With HSE06 on r2SCAN+rVV10 geometries, we obtain for wurtzite ZnO with Cd on 8.33% of the cation sites ((0001) film at 0% biaxial strain, one quasi-random Zn44Cd4O48 cell, lowest unconstrained path found for polarization reversal in 48 formula units) (remark: not checked against measurements) a ferroelectric switching energy barrier of 56.0 meV per formula unit.
With HSE06-D3(BJ) on r2SCAN+rVV10 geometries, we obtain for a single F atom on free-standing nanoporous graphene (one hexagon of six C atoms removed, 6 pore-edge atoms substituted by O) (remark: r2SCAN+rVV10 missed the one such barrier measured; an electronic state is unsure; partly strain, at r2SCAN+rVV10's lattice constant) an energy barrier from its landing spot through the sheet to the opposite side of 2.00 eV, an E$_{TS}$ for permeation (relative to the free atom) of -0.20 eV, an energy at the through-sheet transition state with respect to half a F$_2$ molecule of 0.56 eV and an energy at the transition state for passing through, with respect to adsorption on the pristine sheet of 1.04 eV.
With HISS, we obtain for an Al vacancy near the interface of SiO2 on the polar faces of Al0.25Ga0.75N (0.6 Å into the Al0.25Ga0.75N from interface 1, the metal face, (0001), of Al0.25Ga0.75N against SiO2, at a site bonded to 3 N + 1 O) (remark: one site in one model; shallow levels aren't counted; the defect moves or rebonds away from this site; includes a wider rearrangement of the stack) a stable charge state q at E$_F$ = E$_V$ (Al$_{0.25}$Ga$_{0.75}$N) of 4 e and a stable charge state at the CBM of Al$_{0.25}$Ga$_{0.75}$N of -3 e.
Calculations on an O atom (bonded to 2 In and 1 Zn; to 2 In and 2 Zn without the defect; 2.89 Å from the defect) at an O vacancy holding one H (charge -1; as H on metal; the missing O was bonded to 3 In and 1 Zn; nearest metals Zn at 1.8 Å, In at 1.9 Å, Zn at 2.0 Å, In at 2.8 Å and In at 3.7 Å) in amorphous In-Zn oxide (In:Zn = 1:3) with HSE06 on r2SCAN geometries (remark: such values missed their lab check; a learned potential made the glass; it may ionize in a larger cell; metals trap two of the electrons, and in HSE06 such forms are almost never as stable as charge +1; includes a lasting rearrangement of the glass) yield a ¹⁷O quadrupole coupling constant (C_Q) of 4.54 MHz.
With r²SCAN, we obtain for the complex formed by a nitrogen dopant on a phosphorus site and a silicon dopant on a gallium site ($\mathrm{N_{P}}$–$\mathrm{Si_{Ga}}$) in cubic GaP (charge -1, Cs symmetry, local vibrational mode: the 5th highest of 8, mostly of atoms other than the defect's Si and N, in a phonon gap) (remark: its lab check passed, but had no case like this) a harmonic vibrational wavenumber of 317 1/cm and an ω$_{harm}$ (defect ²⁸Si → ³⁰Si) of 316 1/cm.
With r2SCAN+rVV10 on rescaled rev-vdW-DF2 geometries, we obtain for inward diffusive transport of oxygen at the stepped (211)-oriented Ir surface (5.5 O/nm² (4/cell), weakest-bound adatom, surface → subsurface (≤ 2.15 Å deep), most stable site of each, rest on the surface) (remark: not checked against measurements; the highest saddle may be that of a move along the surface; the saddle leads to a state with a displaced host atom) an effective barrier for the overall process, ZPE not included of 2.14 eV.
Calculations on the gas-phase ligand exchange Hf(CH3O)4 + SiH3N(CH3)2 → Hf(N(CH3)2)(CH3O)3 + SiH3OCH3 with PW6B95-D3(BJ)//ωB97X-D3(BJ) (remark: not checked against measurements; the saddle lies below the separated products; part of the path wasn't followed, so the barrier may be higher) yield a ΔH‡(298 K) from separated reactants on the singlet surface of 20.1 kJ/mol.
Calculations on the reaction H* + H* → H2(g) (recombinative desorption) at neighbouring atoms of two dimers in one row (Si-H and Si-H) on H-covered Si0.25Ge0.75(001)-2×1, strained to the lattice of Si (−3.0%) (2.36 nm² supercell) with rev-vdW-DF2//r2SCAN+rVV10 (remark: r2SCAN+rVV10 missed its lab check on barriers; one random arrangement of the alloy) yield an overall barrier height including desorption, max(E$_j$ − E$_i$) over all states i and later states j of 2.27 eV.
Calculations on [VO(C$_6$H$_5$O$_7$)(OH)(H$_2$O)]⁻ in aqueous solution (octahedral, singlet, ligand bound by 1 alcohol O and 2 carboxyl O, protonated at carboxyl O; ligand, in any protonation state: citrate) with B3LYP-D4/C-PCM with 12 explicit outer waters yield a no. of H-bonds accepted from outer H₂O of 7.
With RPBE on r2SCAN geometries, we obtain for solute Ni atoms in W [Pm$\bar{3}$n, #223] (remark: the same calculation in r2SCAN missed its lab check) an activation energy for interstitial diffusion at equilibrium, referenced to the most stable site of 4.66 eV.
With r2SCAN on r2SCAN+rVV10 geometries, we obtain for an O atom (in C8H19HfO3; bonded to C and Hf) of the adsorbed product of the step O-Hf(OtBu)3* + H2O → O-Hf(OH)(OtBu)2* + tBuOH (earlier: Hf(OtBu)4 binds at O-H and loses OtBu as tBuOH) on hydroxylated ($\bar{1}$11) surface of monoclinic HfO$_2$ with 2.3 terminal and 2.3 bridging OH groups per nm² (at a coverage of 0.76/nm²) (remark: the product may have lower forms) an O Bader charge (ground state) of -1.24 e, a q$_{Bader}$(O) with the core hole (hole charge included) of -0.72 e and a ΔN$_{Bader}$ of the adsorbate (core-hole state minus ground state, overestimates charge transfer) of 0.20.
With r2SCAN on r2SCAN+rVV10 geometries, we obtain for a freestanding rutile-type TiO$_2$ (P42/mnm) nanosheet with (110) faces and a thickness of 6 cation layers (2×1 cell with bare faces: 2 Nd substituted for Ti, 1 V_O, 38 Å² cell, dopant layer = 2nd cation layer from the surface) (remark: not checked against measurements) a solution energy (taking up hexagonal Nd2O3 and giving off rutile TiO2) of 0.541 eV per Nd and an E$_{vac}$ offset change vs. undoped film (dopant-side face − far face) of 0.18 eV.
With TASK on r2SCAN geometries, we obtain for I-doped InGaZnO$_4$ (R3m, 1.56% of O sites, 7.7×10²⁰ cm⁻³) (Ga, Zn in separate layers, ordered array of neutral dopants, site adjacent to 1 Ga and 3 Zn atoms, undoped-host r2SCAN cell, SOC off) (remark: the same calculation in HSE06 missed its lab check) a conductivity effective mass along c (pristine host, rigid-band model, same electron density) of 0.414 m_0 and a rigid-band optical mass m*$_{opt}$ perpendicular to c of the undoped crystal at matched electron density of 0.396 m_0.
With r2SCAN+rVV10, we obtain for ZrN(100) slab, initially bare, with F surface coverage of 9.5 atoms per square nanometre (0.84 nm² surface cell) (remark: a rebuilt layer, which a real surface needn't reach; from a provisional projection; its electronic state is in doubt) a mean F-Zr ICOHP for added F bonded to 2 Zr of -3.89 eV and an avg. F-Zr bond order from ICOBI, added F on 2 Zr of 0.42.
With HSE, we obtain for a magnesium dopant on a titanium site ($\mathrm{Mg_{Ti}}$) in tetragonal TiSrO$_3$ (net magnetization 0 μB (q = 0), 1 μB (q = -1), metastable geometry for q = -1) (remark: one charge is never the lowest (negative U); one vibration describes it poorly; depends on the cell's size; may include a distortion of the host itself; from an extrapolated curve; such values missed their lab check) a Huang–Rhys factor on the q = 0 potential energy surface, starting from the q = -1 structure of 70 and a Huang–Rhys factor on the q = -1 potential energy surface, starting from the q = 0 structure of 160.
Calculations on a Ga atom (bonded to 4 O; 3.91 Å from the defect) at an O vacancy holding one H (charge +1; as H on metal; the missing O was bonded to 2 Ga and 1 Zn; nearest metals Ga at 1.8 Å, Zn at 2.0 Å, Ga at 3.1 Å, Ga at 3.5 Å and Zn at 3.6 Å) in amorphous oxide of Ga and Zn in the atomic ratio 1:1 with r²SCAN (remark: such values missed their lab check; a learned potential made the glass) yield a ⁷¹Ga C_Q of 24.4 MHz and a quadrupolar asymmetry parameter η$_Q$ of 0.85.
With r2SCAN+rVV10, we obtain for one Kr atom in amorphous Ga$_2$O$_3$ network (at one cell's bottleneck, in a ring of 6 Ga and 6 O atoms, centred 1.96 Å from the nearest atom of the undisturbed glass, closest contact Kr to O 2.52 Å, at the transition state) (remark: a learned potential made the glass; bonds of the glass change; the barrier is only a lower bound for its path; a lower path may be missing) a Bader charge on Kr of 0.00 e, a max. glass-atom displacement of 1.53 Å, a glass strain energy of 3.14 eV and a residual strain energy after gas removal of 1.71 eV.
Calculations on an ordered substitutional alloy with Be occupying 1/8 of the Al sites in AlN [P6$_3$mc, #186] (wurtzite, charge-neutral Al$_7$BeN$_8$ supercell, space group P3m1, uniaxial tension along [0001], other stress components relaxed) with r²SCAN (remark: the cell distorts with no load, and only one orientation of that was followed) yield an elastic strain energy per atom under a tensile strain of 1% of 0.7 meV per atom, an elastic strain energy per atom under a tensile strain of 2.5% of 4.8 meV per atom, an elastic strain energy per atom under a tensile strain of 5% of 19.7 meV per atom and an elastic strain energy per atom under a tensile strain of 12.5% of 123.6 meV per atom.
Calculations on O interstitial in 5:1:3 (In:Ga:Zn) amorphous In-Ga-Zn oxide with HISS (remark: a learned potential made the glass; not checked against measurements, and a related check on crystals missed) yield a site-to-site standard deviation of the 0/-2 thermodynamic transition level of 0.13 eV.
With harmonic transition-state theory on r2SCAN+rVV10//rev-vdW-DF2, we obtain for the reaction MoCp2Cl2* → MoCpCl2* + (Cp)* on Mo(110) precovered with 11.4 H per nm² (surface cell area 1.75 nm²) (remark: the same calculation in rev-vdW-DF2 missed its lab check on clean surfaces' barriers; an adsorbed state may be short-lived; DFT didn't follow the whole path; may be too fast, as any rise to the separated fragments isn't counted) a base-10 logarithm of the forward reaction rate constant in s⁻¹ at 200 °C of -2.0, a base-10 logarithm of the forward reaction rate constant in s⁻¹ at 300 °C of 0.5 and a base-10 logarithm of the forward reaction rate constant in s⁻¹ at 400 °C of 2.3.
With optB88-vdW//rev-vdW-DF2, we obtain for SiH$_2$CH$_3$ at Ni-terminated Ni$_2$Si(100) (δ phase, b < a < c axis convention) precovered by 2.9 CH$_2$CHCH$_2$ per nm² (surface cell area 1.05 nm²) (remark: the same calculation in rev-vdW-DF2 missed its lab check on clean surfaces; the layer rearranges into a higher form than its reference, and a lower one may exist) a ΔE$_f$ (vs. CH$_4$(g), SiH$_4$(g), H$_2$(g)) of -0.79 eV and a shift in adsorption energy vs. the clean surface (positive if weaker) of 0.73 eV.
With r2SCAN+rVV10, we obtain for the reaction O-AlMe2* + AcOH → O-AlMe(OAc)* + CH4 (co-reactant's ligand exchange; following O-H* + AlMe3 → O-AlMe2* + CH4; the grafted Al is bonded to one O and one OH of the surface) on SiO$_2$(101) (α-cristobalite, 4.9 single silanols/nm²) (1.63 nm² supercell) a TS bond length of the new H-C bond of 1.45 Å, a TS bond length of the new Al-O bond of 1.87 Å, a TS bond length of the scissile O-H bond of 1.19 Å, a TS bond length of the scissile Al-C bond of 2.08 Å and a lower bound for the imaginary frequency ν‡ at the saddle point of 819 1/cm.
Calculations on a Zn atom (bonded to 4 O; 3.40 Å from the defect) at an O vacancy (charge +2; the missing O was bonded to 3 Ga; nearest metals Ga at 2.2 Å, Ga at 2.3 Å, Ga at 2.4 Å, Ga at 2.9 Å and Ga at 3.3 Å) in amorphous Ga-Zn oxide (Ga:Zn = 5:1) with HSE06 on r2SCAN geometries (remark: such values missed their lab check; a learned potential made the glass) yield an electric quadrupole interaction constant C_Q(⁶⁷Zn) of -11.1 MHz.
With HSE, we obtain for a V_Ga + 2H complex near the amorphous Al$_2$O$_3$/amorphous InGaZnO$_4$ interface (2.2 Å into the a-InGaZnO$_4$ from interface 1) (remark: one site in one model; a broken-symmetry spin state; this method missed its lab check) an isotropic O-17 hyperfine coupling constant of the atom with the largest spin density, charge state +4 of -79.5 MHz.